Compound, Space group, Method, Result
Na2Li4Br3Cl3, "P4mm, #99", DFT (r2SCAN), "electronic permittivity 2.82; lowest optical vibration at Γ -44 cm⁻¹; highest vibration at Γ, with the longitudinal shift 374 cm⁻¹"
BeB2S4, "P42/m, #84", DFT (r2SCAN), "electronic permittivity 3.27; lowest optical vibration at Γ 33 cm⁻¹; highest vibration at Γ, with the longitudinal shift 970 cm⁻¹; mean frequency of the polar vibrations 556 cm⁻¹"
CsTlTe3, "Imm2, #44", DFT (r2SCAN), electronic permittivity 12.46
HoOI, P4/nmm, DFT (r2SCAN), electronic permittivity 4.42